formula	space group	system	method	result	measured
K2CdCl2Br2	No. 139	-	LDA+U	volume 29.2 Å³ per atom	-
Mg2MnCl6	No. 12	AFM, alternating (010) planes	r²SCAN+rVV10	net magnetic moment 0.00 μB per atom	-
TiSn3S7Se	R3m	-1% uniaxial strain along [0001]	B1WC	computed band gap 1.30 eV	-
stibnite Sb2S3	Pnma	-	CAM-B3LYP	onset of strong absorption (10 per μm) 4.455 eV; reflectance at 589 nm 26.73 %; refractive index at 589 nm 3.141; extinction coefficient at 589 nm 0.000; refractive index at 193 nm 3.298; extinction coefficient at 193 nm 3.502	refractive index 4.46 (stibnite, at 589.3 nm, 293 K)